First-principles data

Ta on Ga's site in zinc-blende GaP (space group F-43m) (charge 0, spin 1, about Td symmetry, nucleus: P with 4 Ga at 2.35 to 2.36 Å, 5.96 Å from the atom with the most spin, mean of 12 alike) was studied in DD-PBE0 on HSE06 geometries (remark: the isotropic part lacks core polarization), where its ³¹P Fermi contact hyperfine constant equals 6.07 MHz and its anisotropic part of the ³¹P hyperfine tensor, (A∥ − a<sub>iso</sub>)/2 equals 0.77 MHz. Within r2SCAN molecular dynamics, one impact of a neutral 25 eV Ar atom on bare amorphous Al<sub>2</sub>O<sub>3</sub> (0° incidence, aimed 0.1 Å from the midpoint of the widest opening between the uppermost atoms, line of flight 0.60 Å from an O atom lying 1.6 Å beneath the top and 1.78 Å from an Al atom lying 1.7 Å beneath the top, T<sub>slab</sub> = 0 K) (remark: not checked against measurements; one trajectory, not a mean; a learned potential made the glass) is found to have a number of the slab's bonds left broken between the atoms that remain, after relaxing of 2 and a number of new bonds in the slab between the atoms that remain, after relaxing of 5. H_O in a-InZnO (In:Zn = 1:1) (In–H–In bridge in charge state 0, bonds of 1.83 and 2.13 Å, min. H···O separation 2.83 Å) was studied in r2SCAN (remark: a learned potential made the glass), where its QTAIM charge of H equals -0.43 e. the ZrS<sub>2</sub>/Al<sub>2</sub>Se<sub>3</sub> heterobilayer with polar α-In<sub>2</sub>Se<sub>3</sub>-type Al<sub>2</sub>Se<sub>3</sub> (1×1 ZrS<sub>2</sub> overlayer on the sixfold side of a 1×1 polar layer strained to match it, polarization directed away from the overlayer) was studied in optB86b-vdW (remark: not checked against measurements), where its electrostatic potential difference (top vacuum minus bottom vacuum) equals -1.899 V. Zn-site-doped InGaZnO<sub>4</sub> (R3m, W/(W + Zn) = 6.25 at.%, N_W = 7.7×10²⁰ cm⁻³) (Ga and Zn in different layers, q = 0 dopant with periodic images, r2SCAN lattice of the undoped host, site point group 3m, no SOC) was studied in LAK on r2SCAN geometries (remark: not checked against measurements), where its electron Fermi energy (E<sub>F</sub> − E<sub>c</sub>) with the donors replaced by host atoms and their electrons compensated by jellium equals 1.390 eV. Within BEEF-vdW on rev-vdW-DF2 geometries, an ordered monolayer of the phosphonic acid C4H11O3P (R-PO(OH)2 → RPO3H* + H*, R = butyl, H* on a surface anion) on pristine GaN(10-10) (molecules packed at 2.43 per nm², 2 to a cell) (remark: not checked against measurements; protons moved, so the layer isn't quite the equation's product) is found to have an energy change per molecule on reaction of the gas with the uncoated surface (negative if energy is released) of -4.96 eV. A gain peak (mostly the O-H stretch of hydrogen-bonded OH bonded to Si; the higher in wavenumber of 2 such) in the infrared difference spectrum (after less before, reacting groups only, field normal to the surface, 20 cm-1 line width) of the step O-H* + O-Hf(C5H5)(NMe2)2* → (O)2Hf(C5H5)(NMe2)* + HNMe2 (earlier: HfCp(NMe2)3 binds at O-H and loses NMe2 as HNMe2) on amorphous SiO<sub>2</sub> with 4.1 OH/nm² (A<sub>cell</sub> = 1.5 nm²) was studied in r2SCAN+rVV10 (remark: such values missed their lab check in r2SCAN+rVV10; one small patch, and a learned potential made the glass; the product may have lower forms), where its harmonic vibrational frequency equals 3347 cm⁻¹. the reaction AlH3(N(CH3)3)* → AlH3* + N(CH3)3* on Al/Ni-terminated NiAl(110) precovered with 3.7 (Cp) per nm² (1.64 nm² cell) was studied in RPBE//rev-vdW-DF2 (remark: the layer rearranges into a higher form than its reference, and a lower one may exist; only an estimate, as no saddle converged; the reactant is unbound in this method, so this means little), where its activation barrier relative to the adsorbed reactant equals 0.24 eV. Within harmonic transition-state theory on RPBE//rev-vdW-DF2, the N<sub>2</sub>H<sub>4</sub>* → NH<sub>2</sub>NH* + H* step on the (10-15) facet of Ru precovered with 1.2 DMPD per nm² (1.69 nm² cell, dmpd: 2,4-dimethylpentadienyl) is found to have a lg(k<sub>fwd</sub>/s⁻¹) at 200 °C of 7.8, a lg(k<sub>fwd</sub>/s⁻¹) at 300 °C of 8.8, a lg(k<sub>fwd</sub>/s⁻¹) at 400 °C of 9.5 and a log10(k<sub>rev</sub>/s⁻¹) at 300 °C, per site at unit coverages of 3.6. a threefold-coordinated Si atom with one dangling bond and three O neighbours, near the interface between SiO<sub>2</sub> and Si(001) (3.1 Å into the amorphous SiO2 from interface 1, total charge 0, reaction: Si-F + H2O → Si-OH + HF) was studied in r2SCAN (remark: one path at one site in one model; only H's modes are counted; not checked against measurements), where its ZPE(TS) − ZPE(initial state), H isotope equals -0.147 eV, its ZPE correction to the forward barrier (D) equals -0.104 eV, its ΔE<sub>ZPE</sub>,rev (H) equals -0.118 eV, its ZPVE correction to the reverse reaction barrier with D equals -0.083 eV, its ZPE correction to ΔE<sub>rxn</sub> with ordinary hydrogen (protium) equals -0.029 eV and its change in reaction energy due to zero-point energy, deuterated equals -0.021 eV. The As<sub>Ge</sub>–C<sub>Ge</sub> complex in diamond-cubic germanium (net spin moment: 1 μB for charge 0, 0 μB for charge -1) was studied in HISS + one-dimensional multiphonon theory with HSE06 coupling (remark: the pair isn't bound at some charges; such values missed their lab check badly, and real capture can be far faster), where its σ<sub>n</sub>(T = 300 K) for direct multiphonon capture of an electron at a defect of charge 0 equals 1.5e-14 cm². An ordered monolayer of the alcohol C4H10O (R-OH → RO* + H*, R = butyl, H* on a surface anion) on clean rutile GeO<sub>2</sub>(110) (molecules packed at 2.8 per nm², 1 to a cell) was studied in rev-vdW-DF2 (remark: this kind of calculation missed its lab check; sensitive to the slab's thickness), where its height of the monolayer's topmost atom above that of the uncoated surface, excluding hydrogen atoms equals 3.1 Å.